Computed values

| Crystal | Symmetry | Functional | Formation energy [eV/atom] |
|---|---|---|---|
| HfCuGa5 | P4/mmm | vdW-DF3-opt1 | -0.20 |